Q: What does B2GP-PLYP-D3(BJ)//ωB97X-D3(BJ) give for gaseous AsFCl2 (name: dichlorofluoroarsine)?
A: The vertical ionization energy is 11.19 eV.

Task: estimate the r2SCAN-D4//ωB97X-D3(BJ) result for gaseous HfCp(OMe)2 (name: (cyclopentadienyl)dimethoxohafnium) (remark: not checked against measurements).
Answer: vertical ionization energy 5.85 eV and adiabatic ionization energy 5.72 eV

Q: What does r2SCAN-D4//ωB97X-D3(BJ) give for gaseous CaMe2 (name: dimethylcalcium) (remark: not checked against measurements)?
A: The vertical ionization energy is 6.88 eV, the adiabatic ionization energy is 6.75 eV, the vertical electron affinity is 0.58 eV, the adiabatic electron affinity is 0.74 eV and the anion vertical detachment energy is 0.74 eV.

Q: What does ωB97M-V//ωB97X-D3(BJ) give for gaseous W(OMe)2 (name: dimethoxotungsten) (remark: not checked against measurements; a ground state's spin is unsure)?
A: The vertical ionization energy is 6.81 eV and the adiabatic ionization energy is 6.76 eV.

Task: estimate the CCSD(T)//ωB97X-D3(BJ) result for gaseous Al(vinyl)3 (name: trivinylaluminium) (remark: not checked against measurements).
Answer: vertical ionization energy 10.00 eV, adiabatic ionization energy 9.11 eV, adiabatic electron affinity 0.27 eV and anion vertical detachment energy 0.85 eV

Q: What does B2GP-PLYP-D3(BJ)//ωB97X-D3(BJ) give for gaseous Sn(OH)(Me-amd) (name: (N,N'-dimethylacetamidinato)(hydroxo)tin) (remark: not checked against measurements)?
A: The vertical ionization energy is 8.00 eV, the adiabatic ionization energy is 7.49 eV, the adiabatic electron affinity (the anion is rearranged) is 0.18 eV and the anion vertical detachment energy (the anion is rearranged) is 1.23 eV.

Task: estimate the r2SCAN-D4//ωB97X-D3(BJ) result for gaseous TiCl (name: titanium monochloride).
Answer: vertical ionization energy 7.24 eV

Q: What does r2SCAN-D4//ωB97X-D3(BJ) give for gaseous IrBr (name: iridium monobromide) (remark: not checked against measurements)?
A: The vertical ionization energy is 8.85 eV and the adiabatic ionization energy is 8.78 eV.

Q: What does B2GP-PLYP-D3(BJ)//ωB97X-D3(BJ) give for gaseous WH2F (name: fluorodihydridotungsten) (remark: not checked against measurements)?
A: The vertical ionization energy is 8.67 eV, the adiabatic ionization energy is 8.46 eV, the vertical electron affinity is 0.51 eV, the adiabatic electron affinity is 0.97 eV and the anion vertical detachment energy is 1.66 eV.

Task: estimate the ωB97M-V//ωB97X-D3(BJ) result for gaseous YCl2I (name: dichloroiodoyttrium) (remark: not checked against measurements).
Answer: vertical ionization energy 9.87 eV, adiabatic ionization energy 9.47 eV and adiabatic electron affinity 1.58 eV

Q: What does PBE0-D3(BJ)//ωB97X-D3(BJ) give for gaseous WCl4Br (name: bromotetrachlorotungsten) (remark: not checked against measurements)?
A: The vertical ionization energy is 8.58 eV, the adiabatic ionization energy is 8.46 eV, the vertical electron affinity is 3.08 eV, the adiabatic electron affinity is 3.35 eV and the anion vertical detachment energy is 3.55 eV.

Task: estimate the B2GP-PLYP-D3(BJ)//ωB97X-D3(BJ) result for gaseous SbCl3(PH3) (name: trichloro(phosphine)antimony) (remark: not checked against measurements).
Answer: vertical ionization energy 9.74 eV, vertical electron affinity 0.29 eV, adiabatic electron affinity (the anion is in loosely held pieces) 1.77 eV and anion vertical detachment energy (the anion is in loosely held pieces) 3.63 eV

Q: What does PBE0-D3(BJ)//ωB97X-D3(BJ) give for gaseous Ru(EtCp) (name: (ethylcyclopentadienyl)ruthenium)?
A: The vertical ionization energy is 5.57 eV.

Q: What does PBE0-D3(BJ)//ωB97X-D3(BJ) give for gaseous SiMe(NHMe) (name: methyl(methylamido)silicon) (remark: not checked against measurements)?
A: The vertical ionization energy is 8.05 eV and the adiabatic ionization energy is 7.59 eV.

Task: estimate the CCSD(T)//ωB97X-D3(BJ) result for gaseous HfF2Cl2 (name: dichlorodifluorohafnium) (remark: not checked against measurements).
Answer: vertical ionization energy 12.37 eV, adiabatic ionization energy 11.68 eV, adiabatic electron affinity 0.83 eV and anion vertical detachment energy 2.29 eV

Q: What does B2GP-PLYP-D3(BJ)//ωB97X-D3(BJ) give for gaseous GaCl3(C2H4) (name: trichloro(ethylene)gallium) (remark: not checked against measurements)?
A: The vertical ionization energy is 11.15 eV, the adiabatic electron affinity is 2.04 eV and the anion vertical detachment energy is 3.35 eV.

Task: estimate the PBE0-D3(BJ)//ωB97X-D3(BJ) result for gaseous SiH2(OMe) (name: dihydrido(methoxo)silicon) (remark: not checked against measurements).
Answer: vertical ionization energy 8.14 eV, adiabatic ionization energy 7.12 eV, vertical electron affinity 0.49 eV, adiabatic electron affinity 1.21 eV and anion vertical detachment energy 1.88 eV

Q: What does PBE0-D3(BJ)//ωB97X-D3(BJ) give for gaseous HfCp2(OH) (name: bis(cyclopentadienyl)(hydroxo)hafnium) (remark: not checked against measurements)?
A: The vertical ionization energy is 5.57 eV and the adiabatic ionization energy is 5.51 eV.

Task: estimate the PBE0-D3(BJ)//ωB97X-D3(BJ) result for gaseous RuO (name: ruthenium monoxide).
Answer: vertical ionization energy 8.65 eV

Task: estimate the r2SCAN-D4//ωB97X-D3(BJ) result for gaseous InH2(NHMe) (name: dihydrido(methylamido)indium) (remark: not checked against measurements).
Answer: vertical ionization energy 8.25 eV, adiabatic ionization energy 7.67 eV, adiabatic electron affinity 0.47 eV and anion vertical detachment energy 1.10 eV

Q: What does r2SCAN-D4//ωB97X-D3(BJ) give for gaseous Ru(EtCp)Et (name: ethyl(ethylcyclopentadienyl)ruthenium) (remark: not checked against measurements)?
A: The vertical ionization energy is 6.57 eV, the adiabatic ionization energy is 6.26 eV, the vertical electron affinity is 0.22 eV, the adiabatic electron affinity is 0.49 eV and the anion vertical detachment energy is 0.65 eV.

Q: What does ωB97M-V//ωB97X-D3(BJ) give for gaseous C2HCl3 (name: trichloroethylene)?
A: The vertical ionization energy is 9.49 eV, the adiabatic ionization energy is 9.20 eV and the adiabatic electron affinity is 0.43 eV.

Task: estimate the PBE0-D3(BJ)//ωB97X-D3(BJ) result for gaseous RuH(CO)4 (name: tetracarbonylhydridoruthenium) (remark: not checked against measurements).
Answer: vertical ionization energy 7.87 eV, adiabatic ionization energy 7.02 eV, vertical electron affinity 1.94 eV, adiabatic electron affinity 2.57 eV and anion vertical detachment energy 3.45 eV

Q: What does PBE0-D3(BJ)//ωB97X-D3(BJ) give for gaseous Si(SH)2 (name: bis(sulfanyl)silicon) (remark: not checked against measurements)?
A: The vertical ionization energy is 8.93 eV, the adiabatic ionization energy is 8.55 eV, the vertical electron affinity is 0.48 eV, the adiabatic electron affinity is 0.81 eV and the anion vertical detachment energy is 1.40 eV.